Simulation summary

* zinc-blende GaSb (F-43m), -3% biaxial strain in the (110) plane: r2SCAN+D4 volume 27.3 Å³ per atom
* In2C3N6 (R32): HSE hole mass (harmonic mean over directions) 1.468 m_e, shear modulus (Hill average) 27.93 GPa, Young's modulus (Hill average) 76.44 GPa, elastic constant C11 107.2 GPa, elastic constant C12 55.45 GPa, elastic constant C13 86.36 GPa
* Ca3AuN (Pm-3m), -1.2% uniaxial strain along [001]: PET-MAD-S 1.6 (machine-learned potential) lowest optical phonon at the zone centre (negative if imaginary) 68.95 cm⁻¹
* ordered Mg0.5Cd0.5SnPAs (No. 1), +1.5% uniaxial strain along [100]: r²SCAN volume 26.7 Å³ per atom
* KRhO2 (No. 160): r²SCAN volume 12.8 Å³ per atom
* CsPbSb (No. 160): DFT-LDA elastic constant C13 16.93 GPa, elastic constant C33 36.27 GPa, elastic constant C44 14.80 GPa, Poisson's ratio (Hill average) 0.301, longitudinal speed of sound in a polycrystal 2.490 km/s, transverse speed of sound in a polycrystal 1.328 km/s
* CaPtWO6 (No. 149): r²SCAN (remark: without LO-TO splitting) top optical phonon 767 cm⁻¹
* RuIrGa2 (P4/mmm): LAK energy of formation -0.48 eV per atom
* TaAlRu3 (No. 63): GGA-PBEsol energy of formation -0.37 eV per atom
* KLiPdCl6 (P312), -0.8% biaxial strain in the (11-20) plane: mBEEF volume 26.5 Å³ per atom
* ordered Cs0.5K0.5CuCdS2 (No. 35): mBJ (remark: doubtful) hole mass (harmonic mean over directions) 2.381 m_e
* InAl6Sb3As4 (No. 12), at 2 GPa: HSEsol volume 20.0 Å³ per atom